DFT results

r2SCAN meta-GGA predicts that Lu1 Tl3 (#221) (r2SCAN structure) has an areal ballistic conductance for transport normal to the (001) plane of 0.690 ×10¹⁵ S/m², an areal ballistic conductance for transport normal to the (110) plane of 0.704 ×10¹⁵ S/m² and an areal ballistic conductance for transport normal to the (111) plane of 0.687 ×10¹⁵ S/m².
HSE06-D3//r2SCAN+rVV10 predicts that SiH(NMe2)3 adsorbed on fluorinated wurtzite ZnO(10-10), with 11.9 F per nm² (coverage 0.75 per nm², intact) (remark: not checked against measurements; the surface is metastable, as it has a lower form; a bond of the surface opens) has an adsorption energy (negative if bound) of -1.54 eV.